Nb3Bi (Pm-3n): theory against experiment

### Superconducting temperature
| source | value | notes |
|---|---|---|
| experiment | 3.05 K | β-W type, phase formed at 32 kbar and 900 °C |
| PBEsol with spin–orbit coupling | 0.34 K | calculated |
| PBEsol with spin–orbit coupling, by Allen and Dynes formula | 0.4 K | calculated |
| anisotropic Eliashberg theory in PBEsol | 0.4 K | calculated |
| PBEsol with spin–orbit coupling, by McMillan's formula | 0.4 K | calculated |
| isotropic Eliashberg theory in PBEsol | 0.3 K | calculated |

### Lattice constant a
| source | value | notes |
|---|---|---|
| experiment | 5.32 Å | A15 |
| r2SCAN | 5.352 Å | calculated |
| PBE | 5.373 Å | calculated |

### Band gap
| source | value | notes |
|---|---|---|
| experiment | 0 eV | A15, a metal, no gap |
| SCAN+rVV10 | 0.00 eV | calculated |
| AM05 | 0.00 eV | calculated |
| r2SCAN+rVV10 | 0.00 eV | calculated |
| r2SCAN | 0.00 eV | calculated |
| PBE | 0.00 eV | calculated |
| HSEsol | 0.00 eV | calculated |
| PBEsol | 0.00 eV | calculated |
| WC | 0.00 eV | calculated |
| PW91 | 0.00 eV | calculated |
| PBEsol+DMFT | 0.00 eV | calculated |
| r2SCAN+SOC | 0.00 eV | calculated |
| HSE06 | 0.00 eV | calculated |
| LDA | 0.00 eV | calculated |
| MS2 | 0.00 eV | calculated |